Formula; Symmetry; Case; Functional; Remark; Result
α-aluminium oxide; -; Pt at the Al position, charge -1, spin 1, about C3 symmetry, nucleus: Al with 6 O at 1.89 to 1.95 Å, 2.71 Å from the atom with the most spin; r2SCAN on HSE06 geometries; -; "quadrupole coupling eQVzz/h of ²⁷Al 2.14 MHz; net spin on the atom (in its Voronoi cell) -0.004 electrons"
amorphous Si₄₄O₆₆ (SiOₓ, x = 1.5); -; reaction Si-Si + HCl → Si-Cl + H-Si of one molecule with one Si-Si bond, one typical site, d(Si–Si) = 2.33 Å, attacked Si bound to 3 O + 1 Si, leaving Si to 1 O + 3 Si, ∠(attacked–leaving–neighbor) = 104°, 108°, 114°; PBE0-D3(BJ) on r2SCAN+rVV10 geometries; "not checked against measurements; the glass is a bond-switching model"; energy of the molecule beside the bond before it reacts (relative to the free gas and the empty glass) -0.18 eV
monoclinic HfO2; P21/c; Nb on Hf's site next to Y on Hf's site, charge -1, spin 1/2, about C1 symmetry, nucleus: O with 1 Hf at 2.01 Å, 1 Nb at 2.02 Å and 1 Y at 2.27 Å, 2.02 Å from the atom with the most spin; r2SCAN on HSE06 geometries; in a test radical the isotropic part was over 25% off the all-electron value; "isotropic ¹⁷O hyperfine coupling a -0.62 MHz; axial ¹⁷O hyperfine coupling b (A∥ = a + 2b) -4.51 MHz"
indium gallium oxide (amorphous, 1 In per 1 Ga); -; "O atom (bonded to 3 In and 1 Ga; to 3 In without the defect; 3.03 Å from the defect) at an O vacancy holding one H (charge +1; as H on metal; the missing O was bonded to 3 In and 1 Ga; nearest metals In at 2.5 Å, In at 2.5 Å, In at 2.7 Å, Ga at 2.7 Å and In at 3.0 Å)"; r2SCAN meta-GGA; "not checked against measurements; a learned potential made the glass; includes a lasting rearrangement of the glass; without the cell's charged background, about 0.2 eV higher per unit of positive charge; with the core hole its sign may differ"; "initial-state O 1s binding-energy shift (relative to its element's mean in the defect-free film) 0.14 eV; initial-state O 1s binding-energy shift (relative to the same atom without the defect) 0.68 eV"